Simulation summary

compound	case	method	remark	optical effective mass of holes m*_opt [m_0]	bare plasma energy [eV]
substitutional Si_(1−x)Al_x (Fd-3m, x = 3.12%, [Al] = 1.5×10²¹ cm⁻³)	periodic charge-neutral doping, pristine r2SCAN lattice constants, SOC not included	TASK on r2SCAN geometries	the same calculation in HSE06 missed its lab check	0.370	2.40
Al-doped Si (Fd-3m, 3.9×10²⁰ cm⁻³, 0.781 at.% substitutional Al)	periodic charge-neutral doping, pristine r2SCAN lattice constants, SOC not included	TASK on r2SCAN geometries	the same calculation in HSE06 missed its lab check	0.328	1.28
Si3Ge (P-4m2) with In on 12.5% of the Ge sites (1.5×10²¹ cm⁻³)	ordered alloy, periodic array of neutral dopants, at the undoped r2SCAN lattice, no spin-orbit coupling	TASK on r2SCAN geometries	the same calculation in HSE06 missed its lab check; the mass is rough, as the band is strongly mixed	0.351	2.43
Si₃Ge:Al (P-4m2, [Al] = 1.9×10²⁰ cm⁻³, 1.56% of Ge sites)	ordered alloy, periodically repeated neutral dopants, lattice constants fixed at the undoped r2SCAN values, no SOC	r2SCAN	the same calculation in HSE06 missed its lab check	0.322	0.899
SiGe (space group F-43m) doped with In to 1.5×10²¹ cm⁻³ (6.25% substitution of Si)	ordered alloy, periodically repeated neutral dopants, lattice constants fixed at the undoped r2SCAN values, no SOC	TASK on r2SCAN geometries	the same calculation in HSE06 missed its lab check; the mass is rough, as the band is strongly mixed	0.331	2.47
Ga-doped Si (Fd-3m, 2.3×10²⁰ cm⁻³, 0.463 at.% substitutional Ga)	periodic charge-neutral doping, pristine r2SCAN lattice constants, SOC not included	LAK on r2SCAN geometries	the same calculation in HSE06 missed its lab check	0.364	0.932
3C-SiC (F-43m) with Al on 1.56% of the Si sites (7.6×10²⁰ cm⁻³)	periodic array of neutral dopants, at the undoped r2SCAN lattice, no spin-orbit coupling	r2SCAN	the same calculation in HSE06 missed its lab check	0.759	1.17